Simulation summary

At the r2SCAN level, Sc<sub>2</sub>InN<sub>3</sub> in #10 shows a lattice parameter a of 5.585 Å, a unit-cell edge length b of 3.221 Å and a cell parameter along the c axis of 7.879 Å.
At the HISS level, K<sub>2</sub>FeGeTe<sub>4</sub> in #121 shows a calculated widest DOS gap near the Fermi level E<sub>F</sub> of 0.873 eV, a calculated occupied-unoccupied gap of 0.873 eV and a largest atomic spin magnetic moment of 3.631 μ_B.
At the r2SCAN level, a substitutional N impurity at the O site in Cs<sub>2</sub>MoOBr<sub>5</sub> in #107 (1 in 4) shows a substitutional energy of 3.3 eV.
At the PBEsol+D3(BJ) level, a substitutional P impurity at the O site in mercuric oxide in #154 (1 in 12) shows a total magnetization of the cell of 1 μ_B and a largest atomic spin magnetic moment of 0.242 μ_B.
At the r2SCAN level, Zr<sub>4</sub>NiS<sub>8</sub> in #12 shows a volume per atom of 20 Å^3/atom.
At the HSE06 level, a substitutional Ge impurity at the Ga site in Sr<sub>3</sub>Ir<sub>4</sub>Ga<sub>4</sub> in #121 (1 in 12) shows a D(E) averaged from about 0.4 eV below to about 0.4 eV above E<sub>F</sub> of 0.442 states/eV per atom.
At the TASK level, Hf<sub>6</sub>CN<sub>5</sub>(0 1 0) surface in #65 (20.4 Å film) shows a calculated band gap of 0.0 eV.
At the HSE06 level, a substitutional vanadium impurity at the Fe site in Sr<sub>3</sub>Fe<sub>2</sub>GaO<sub>9</sub> in #164 (1 in 6) (remark: doubtful: it includes the strain energy of another functional's geometry) shows a substitutional energy of -5.5 eV.